Simulation summary

| formula | system | theory | remark | result |
|---|---|---|---|---|
| an N vacancy near the interface of SiO2 on the polar faces of GaN | 1.3 Å into the GaN from interface 1, the Ga face, (0001), of GaN against SiO2, at a site bonded to 4 Ga, Fermi level at the VBM of GaN, against N2 molecules | r²SCAN | one site in one model; the defect moves or rebonds away from this site; includes a wider rearrangement of the stack; a lower state of another sort isn't counted; not converged with the cell's size; not checked against measurements | formation energy, charge state +3 -1.58 eV |
| O_i in a-In-Ga-O (In:Ga = 1:5) | mean over 3 sites with 1 In + 2 Ga around the defect's anion, Fermi level at the conduction band minimum, against ½O2 | HSE06 | a learned potential made the glass; not checked against measurements, and a related check on crystals missed | formation energy of the defect in the -2 charge state -1.69 eV |